Relaxed structures from a DFT study of Ir(C2H4) adsorbed on Al/Ir-terminated IrAl(110) precovered with 5.9 AlCl per nm²

They can include metastable forms and reference structures, such as a clean host or a free molecule. Learned potentials proposed many of the starting structures, and made any amorphous part.

A slab (Al38C2Cl6H4Ir33), relaxed in rev-vdW-DF2 with the first 32 atoms held:
83
Lattice="10.4141 0 0 -3.4714 9.8185 0 0 0 25" pbc="T T F"
Ir 0.868 1.227 6
Al 3.471 1.227 6
Ir 6.075 1.227 6
Al 8.678 1.227 6
Al 0 3.682 6
Ir 2.603 3.682 6
Al 5.207 3.682 6
Ir 7.81 3.682 6
Ir -0.868 6.136 6
Al 1.736 6.136 6
Ir 4.339 6.136 6
Al 6.943 6.136 6
Al -1.736 8.591 6
Ir 0.868 8.591 6
Al 3.471 8.591 6
Ir 6.075 8.591 6
Al 0 0 8.126
Ir 2.603 0 8.126
Al 5.207 0 8.126
Ir 7.81 0 8.126
Ir -0.868 2.455 8.126
Al 1.736 2.455 8.126
Ir 4.339 2.455 8.126
Al 6.943 2.455 8.126
Al -1.736 4.909 8.126
Ir 0.868 4.909 8.126
Al 3.471 4.909 8.126
Ir 6.075 4.909 8.126
Ir -2.603 7.364 8.126
Al 0 7.364 8.126
Ir 2.603 7.364 8.126
Al 5.207 7.364 8.126
Ir 6.105 1.217 10.228
Ir 2.593 3.703 10.237
Ir 7.826 3.661 10.246
Ir -0.833 6.12 10.239
Al -1.734 8.599 10.237
Ir 0.883 8.567 10.221
Ir 6.052 8.611 10.241
Ir 0.843 1.236 10.251
Al 3.464 1.229 10.259
Al 8.681 1.224 10.271
Al 0.007 3.678 10.254
Al 5.213 3.687 10.272
Al 1.741 6.138 10.263
Ir 4.322 6.147 10.264
Al 6.938 6.129 10.263
Al 3.475 8.588 10.256
Ir 2.621 0.015 12.335
Ir 4.302 2.41 12.341
Al -1.725 4.942 12.341
Ir 7.802 7.362 12.298
Al 1.714 9.814 12.321
Ir -0.822 2.421 12.421
Al 1.747 2.442 12.422
Al 6.823 2.433 12.422
Al 3.556 4.838 12.447
Ir 6.083 4.955 12.381
Al 5.225 7.356 12.422
Ir 0.909 4.906 12.456
Al -0.067 7.417 12.482
Ir 2.574 7.371 12.46
Al -3.395 9.771 12.508
Ir 4.348 9.791 12.473
Al 3.509 1.142 14.345
Al 8.576 1.317 14.439
Ir 7.739 3.65 14.421
Al -0.271 3.978 14.426
Al 1.875 6.072 14.428
Al 7.225 6.193 14.36
Al 3.354 8.704 14.485
Cl 5.185 0.007 15.72
H 5.449 3.283 15.783
Cl 2.365 1.984 15.985
C 6.307 3.912 16.038
Cl 3.443 6.893 15.997
Cl 0.594 5.22 16.198
Cl 5.214 9.812 16.187
H 6.038 4.926 16.335
Cl 7.439 7.089 16.293
C 7.478 3.307 16.573
H 7.457 2.258 16.868
H 8.17 3.924 17.153

A slab (Al38C2Cl6H4Ir33), relaxed in rev-vdW-DF2 with the first 32 atoms held:
83
Lattice="10.4141 0 0 -3.4714 9.8185 0 0 0 25" pbc="T T F"
Ir 0.868 1.227 6
Al 3.471 1.227 6
Ir 6.075 1.227 6
Al 8.678 1.227 6
Al 0 3.682 6
Ir 2.603 3.682 6
Al 5.207 3.682 6
Ir 7.81 3.682 6
Ir -0.868 6.136 6
Al 1.736 6.136 6
Ir 4.339 6.136 6
Al 6.943 6.136 6
Al -1.736 8.591 6
Ir 0.868 8.591 6
Al 3.471 8.591 6
Ir 6.075 8.591 6
Al 0 0 8.126
Ir 2.603 0 8.126
Al 5.207 0 8.126
Ir 7.81 0 8.126
Ir -0.868 2.455 8.126
Al 1.736 2.455 8.126
Ir 4.339 2.455 8.126
Al 6.943 2.455 8.126
Al -1.736 4.909 8.126
Ir 0.868 4.909 8.126
Al 3.471 4.909 8.126
Ir 6.075 4.909 8.126
Ir -2.603 7.364 8.126
Al 0 7.364 8.126
Ir 2.603 7.364 8.126
Al 5.207 7.364 8.126
Ir 6.085 1.242 10.233
Ir 2.596 3.694 10.241
Ir 7.804 3.673 10.246
Ir -0.871 6.132 10.227
Al 1.743 6.133 10.242
Al -1.742 8.597 10.241
Ir 0.866 8.589 10.209
Ir 6.089 8.588 10.241
Ir 0.878 1.214 10.256
Al 3.47 1.243 10.263
Al 8.677 1.231 10.281
Al -0.008 3.668 10.272
Al 5.211 3.681 10.281
Ir 4.324 6.141 10.256
Al 6.932 6.124 10.272
Al 3.486 8.595 10.263
Al -0.003 7.36 12.323
Al 1.728 9.808 12.287
Ir 4.297 2.404 12.393
Ir -0.832 2.464 12.376
Al 1.732 2.45 12.417
Ir 0.916 4.931 12.414
Ir 6.072 4.946 12.376
Al -1.696 4.965 12.382
Ir 2.573 7.344 12.432
Ir -2.599 7.417 12.414
Al 5.204 7.359 12.417
Ir -0.876 9.783 12.431
Ir 4.306 9.762 12.393
Al 10.347 0.041 12.474
Al 3.532 4.86 12.474
Al 6.909 2.407 12.569
Al 3.668 1.144 14.375
Al -0.128 3.76 14.376
Al 7.059 6.041 14.376
Al 3.328 8.749 14.375
Ir 7.885 3.786 14.467
Al 1.653 6.199 14.461
Al -1.65 8.533 14.46
Cl 5.437 0.326 15.749
Cl -0.049 7.294 15.707
Cl 2.107 0.65 16.018
Cl 1.367 4.31 16.048
Cl 3.382 7.114 16.019
Cl 7.078 7.633 16.049
H 8.219 2.066 16.519
C 8.329 3.154 16.468
H 6.161 3.506 16.524
C 7.146 3.982 16.471
H -1.196 3.526 16.984
H 7.19 4.944 16.99

A slab (Al38C2Cl6H4Ir33), relaxed in rev-vdW-DF2 with the first 32 atoms held:
83
Lattice="10.4141 0 0 -3.4714 9.8185 0 0 0 25" pbc="T T F"
Ir 0.868 1.227 6
Al 3.471 1.227 6
Ir 6.075 1.227 6
Al 8.678 1.227 6
Al 0 3.682 6
Ir 2.603 3.682 6
Al 5.207 3.682 6
Ir 7.81 3.682 6
Ir -0.868 6.136 6
Al 1.736 6.136 6
Ir 4.339 6.136 6
Al 6.943 6.136 6
Al -1.736 8.591 6
Ir 0.868 8.591 6
Al 3.471 8.591 6
Ir 6.075 8.591 6
Al 0 0 8.126
Ir 2.603 0 8.126
Al 5.207 0 8.126
Ir 7.81 0 8.126
Ir -0.868 2.455 8.126
Al 1.736 2.455 8.126
Ir 4.339 2.455 8.126
Al 6.943 2.455 8.126
Al -1.736 4.909 8.126
Ir 0.868 4.909 8.126
Al 3.471 4.909 8.126
Ir 6.075 4.909 8.126
Ir -2.603 7.364 8.126
Al 0 7.364 8.126
Ir 2.603 7.364 8.126
Al 5.207 7.364 8.126
Ir 6.107 1.217 10.227
Ir 2.598 3.694 10.235
Ir 7.848 3.658 10.241
Ir -0.849 6.119 10.239
Al 1.744 6.131 10.25
Ir 0.866 8.586 10.235
Ir 6.053 8.598 10.246
Ir 0.879 1.22 10.264
Al 3.471 1.229 10.251
Al 8.683 1.225 10.266
Al 0.009 3.679 10.255
Al 5.231 3.7 10.269
Al 6.924 6.109 10.269
Ir 4.311 6.159 10.256
Al -1.74 8.59 10.256
Al 3.482 8.591 10.256
Ir 4.306 2.394 12.328
Ir 6.083 4.896 12.333
Ir -2.583 7.411 12.334
Al 1.733 9.814 12.311
Ir -0.814 2.428 12.394
Al 1.755 2.452 12.428
Al 3.566 4.828 12.431
Ir 0.917 4.898 12.443
Al -1.756 5.018 12.413
Al 0.011 7.351 12.372
Ir 2.603 7.362 12.448
Al 6.938 9.815 12.411
Al 6.835 2.416 12.454
Al 5.277 7.307 12.477
Ir -0.858 9.804 12.482
Ir 4.35 9.787 12.48
Al -1.782 8.447 14.338
Al 3.657 1.281 14.397
Ir 7.785 3.714 14.378
Al -0.236 3.95 14.423
Al 1.914 6.067 14.415
Al 3.332 8.704 14.448
Al 8.553 1.397 14.459
Cl 5.292 0.114 15.739
H 5.491 4.149 15.773
C 6.497 4.572 15.849
H 6.535 5.664 15.808
Cl 2.532 2.152 16.023
Cl 3.507 7.005 16
Cl 8.984 0.218 16.232
Cl 0.717 5.199 16.188
Cl -1.56 8.131 16.413
C 7.524 3.85 16.526
H 7.306 2.879 16.977
H 8.334 4.399 17.013
